Ba$_3$CdNb$_2$O$_9$ (P$\bar{3}$m1) was studied in DD-r2SCANH with spin-orbit coupling, where its excess of the smallest direct bandgap over the fundamental bandgap at the DD-r2SCANH level equals 0.13 eV.
Na$_4$LiF$_5$ (Immm) was studied in DD-r2SCANH, where its calculated bandgap energy equals 13.3 eV.